orthorhombic Co2Si(100)/cubic In2O3(100) by r2SCAN+rVV10 => closest atomic contact across the interface 1.77 Å
cubic KMgF3(100) covered by cubic Fe(110), fit 3 by r2SCAN+rVV10 with HSE06 band edges (remark: this method failed a lab check: a barrier's change between two metals on one substrate) => n-SBH 4.26 eV, p-SBH 5.54 eV
cubic HoTe(100)/hexagonal AlN(10-10) by r2SCAN+rVV10 => closest atomic contact across the interface 2.24 Å, interfacial dipole shift -0.0563 eV
cubic KBr(100)/monoclinic HfZrO4(001) [ferroelectric hafnia (100)] heterointerface by r2SCAN+rVV10 with HSE06 band edges => ΔEv (KBr relative to HfZrO4) 0.952 eV, ΔEc (KBr relative to HfZrO4) 0.748 eV
cubic BAs(110) covered by cubic NbIr3(110) by r2SCAN+rVV10 with HSE06 band edges (remark: this method failed a lab check: a barrier's change between two metals on one substrate) => n-SBH 1.25 eV, p-SBH 0.502 eV
α-aluminum oxide by HSE06 => computed Eg^dir 8.10 eV [experimental value: band gap = 8.7 eV (hR10, ceramic, >99% purity)]
hexagonal TaGe2(10-10)/cubic NaF(100) by r2SCAN+rVV10 (remark: this method failed a lab check: work of separation) => W_sep 0.842 J m⁻²
Y2Hf2Cu2O [I4/mmm] by r2SCAN (remark: the crystal is unstable) => energy released on reaction with solid magnesium 1.37 eV per Mg atom
cubic BaNbO3(100)/orthorhombic YGe3(010) by r2SCAN+rVV10 => W_sep 2.86 J m⁻², closest atomic contact across the interface 2.55 Å, work function difference (BaNbO3 minus YGe3) -0.367 eV
cubic ZnS(100)/orthorhombic SrCO3(100) heterointerface, fit 3 by r2SCAN+rVV10 with HSE06 band edges => ΔEv (ZnS relative to SrCO3) 1.69 eV, ΔEc (ZnS relative to SrCO3) -1.31 eV
P-6m2 MoP(10-10) on F-43m ZnS(110) by r2SCAN+rVV10 => closest atomic contact across the interface 2.30 Å, interfacial dipole shift 0.436 eV
BeZnGa4SnGeP8 [P-42m, tetragonal] by G0W0 with spin-orbit coupling => computed band-gap energy 1.59 eV